Computed values

| Compound | Symmetry | Case | Theory | Remark | Average Fermi velocity [×10⁵ m/s] |
|---|---|---|---|---|---|
| AlB2-type vanadium diboride | #191 | r2SCAN-optimized geometry | r2SCAN | - | 5.63 |
| Ba3Pb5 | Cmcm | r2SCAN structure, axes b < a < c | HSE06 | - | 4.25 |
| intermetallic LaAuCd | #189 | r2SCAN-optimized geometry | HSE06 | - | 4.82 |
| intermetallic CaCu | #11 | r2SCAN-optimized geometry with lattice parameters b < a < c | HSE06 | - | 6.61 |
| trigonal barium silicide | - | r2SCAN-optimized geometry | LAK | - | 6.53 |
| intermetallic BaAuSn₃ | #107 | r2SCAN-optimized geometry | PBEsol | - | 9.45 |
| niobium telluride Nb₂Te₃ | #12 | relaxed using the r2SCAN functional, b the shortest axis and a the longest | HSE06 | without dispersion, so weakly bound layers or chains may lie too far apart | 2.73 |
| hafnium osmium germanide HfOsGe | #189 | r2SCAN-optimized geometry | HSE06 | - | 6.65 |